{"compound": "bare TiN (100) substrate", "system": "surface Ti atom (bonded to 5 N, and to O of the adsorbate; 0.1 Å above the adsorbate-free surface's top heavy atom) beside intact adsorbed SOCl2, coverage 0.86 per nm²", "method": "r2SCAN+rVV10", "remark": "partly dissociated, with a bond stretched by over 18%; at best metastable, as a reacted form is lower", "shortest Ti-N bond distance [Å]": 2.11, "length of the longest titanium–nitrogen bond [Å]": 2.17, "Ti(surface)-O(adsorbate) bond distance [Å]": 1.96}